Computed values

Ti₂Ni₄ZnAl in P-3m1, No. 164, -1.2% uniaxial strain parallel to [1-100]
functional: DFT-r2SCAN
cell volume per atom: 13 Å^3/atom

Ir₃Rh in I4/mmm, No. 139
functional: rMS-RPBEl
cell volume per atom: 14 Å^3/atom